Task: estimate the r2SCAN result for rhombohedral CoNiSi4 (R-3m).
Answer: enthalpy of formation -0.42 eV atom⁻¹